Calculated properties

| Formula | Space group | Case | Theory | Remark | Result |
|---|---|---|---|---|---|
| Sb2Te3 (antimony telluride) | - | recoiling Te atom, tetradymite structure, recoiling atom with 6 Sb bonds, 140-atom supercell, 0 K, at the r2SCAN+rVV10 lattice, about 3° off the direction of one bond, heading into that neighbour, 3° from the nearest bond, 132° from the c axis, trajectory line 0.2 Å from the Sb atom 3.2 Å ahead | r2SCAN molecular dynamics | - | farthest excursion of the struck atom (after a recoil of 6.91 eV) 1.18 Å; farthest excursion of the struck atom (after a recoil of 8.29 eV) 1.23 Å; farthest excursion of the struck atom (after a recoil of 9.09 eV) 1.27 Å; farthest excursion of the struck atom (after a recoil of 9.95 eV) 1.30 Å |
| HfO2 (hafnium oxide) | - | recoiling Hf atom, monoclinic baddeleyite, a < b < c, β = 99°, 7-fold coordinated by O, 192-atom cell at 0 K, recoil about 3° off [001] and 31° from the nearest bond direction, path passing 1.1 Å from the O atom 1.8 Å ahead | r2SCAN molecular dynamics | - | farthest excursion of the struck atom (after a recoil of 35.7 eV) 3.62 Å; farthest excursion of the struck atom (after a recoil of 39.1 eV) 3.80 Å; farthest excursion of the struck atom (after a recoil of 42.8 eV) 4.08 Å |
| InP | F-43m | recoiling P atom, bonded to 4 In, 144-atom cell at 0 K, kicked about 3° off [-1-1-1], 3° from pointing at a bonded neighbour, on a line that passes 0.1 Å from the In atom 2.5 Å ahead | r2SCAN molecular dynamics | may be off, as a trajectory didn't conserve energy well | farthest excursion of the struck atom (after a recoil of 17.2 eV) 3.56 Å |
| ordered In0.5Ga0.5As | - | recoiling Ga atom, CuAu-type ordered zincblende, As_4 first-neighbour shell, 144 atoms, T = 0 K, direction [-0.41 -1 -0.02] at 41° to the closest bond, passing 1.3 Å from the As atom 4.7 Å ahead | r2SCAN molecular dynamics | - | farthest excursion of the struck atom (after a recoil of 6.91 eV) 2.43 Å; farthest excursion of the struck atom (after a recoil of 8.29 eV) 2.68 Å; farthest excursion of the struck atom (after a recoil of 9.95 eV) 2.86 Å; farthest excursion of the struck atom (after a recoil of 11.9 eV) 3.16 Å; farthest excursion of the struck atom (after a recoil of 14.3 eV) 3.61 Å; farthest excursion of the struck atom (after a recoil of 17.2 eV) 3.73 Å |
| Si2N2O (disilicon dinitride oxide) | - | recoiling Si atom, sinoite structure, axes c < b < a, bonded to 3 N and 1 O, 200-atom cell at 0 K, recoil about 3° off [001] and 12° from pointing at a bonded neighbour, passing 0.2 Å from the Si atom 4.8 Å ahead | r2SCAN molecular dynamics | - | farthest excursion of the struck atom (after a recoil of 11.9 eV) 0.67 Å; farthest excursion of the struck atom (after a recoil of 17.2 eV) 0.81 Å; farthest excursion of the struck atom (after a recoil of 20.6 eV) 0.91 Å; farthest excursion of the struck atom (after a recoil of 22.6 eV) 0.97 Å; farthest excursion of the struck atom (after a recoil of 24.8 eV) 1.05 Å |